Calculated properties

HSE06 at r2SCAN's lattice gives the complex formed by Mg at the Si position and C at the Si position in alpha-quartz O2Si (space group P3_221) (charge -2, C1 symmetry, local vibrational mode: the 3rd highest of 4, in a phonon gap) (remark: its lab check passed, but had no case like this) a harmonic wavenumber of 956 cm-1.
r2SCAN+rVV10 gives the band of the scissor of NH2 bonded to Hf and Si (one mode per cell) at the reacting site after the step N-H* + HfCl4 → N-HfCl3* + HCl on Si(100)-(2×1), with one NH2 and one H on each dimer, and every NH2 on the same side of the row (1.2 nm² cell) (remark: the product may have lower forms) a harmonic wavenumber of 1537 cm-1 and a harmonic wavenumber with D in place of H of 1130 cm-1.
rev-vdW-DF2 predicts that the band of the Si-N stretch of NH2 bonded to Hf and Si (mixed with the motion of the slab's own bonds; one mode per cell) at the reacting site after the step N-H* + Hf(NEtMe)4 → N-Hf(NEtMe)3* + HNEtMe on β-phase Si3N4 (0001) surface with areal densities of 6.0 NH2/nm² and 6.0 NH/nm² (computational cell 1.5 nm² in area) (remark: such values missed their lab check in r2SCAN+rVV10; the product may have lower forms) has a harmonic wavenumber of 772 cm-1.
HSE06 at r2SCAN's lattice gives C on O's site next to Lu on Hf's site in monoclinic HfO2 (space group P21/c) (charge +2, at a 3-fold site of O, C1 symmetry, local vibrational mode: the 2nd highest of 2, mainly a stretch of O-C) (remark: its lab check passed, but had no case like this) a harmonic wavenumber of 958 cm-1.